DFT results

layer of O adatoms on the (100) surface of Ir, slab area 1.19 × 10⁻¹⁴ cm² per cell
functional: harmonic free energies on optB88-vdW//rev-vdW-DF2
remark: rough, and ignores reactions
equilibrium coverage (200 °C, under 10 Pa of O2): 13.4 per nm²
equilibrium coverage (300 °C, under 10 Pa of O2): 13.4 per nm²
equilibrium coverage (400 °C, under 10 Pa of O2): 13.4 per nm²

NH3 on RuAl(110) with mixed Al/Ru termination, slab area 1.01 × 10⁻¹⁴ cm² per cell
functional: harmonic free energies on optB88-vdW//rev-vdW-DF2
remark: not checked against measurements; rough, and ignores reactions
equilibrium coverage (200 °C, under 10 Pa of NH3): 0.0 per nm²
equilibrium coverage (300 °C, under 10 Pa of NH3): 0.0 per nm²
equilibrium coverage (400 °C, under 10 Pa of NH3): 0.0 per nm²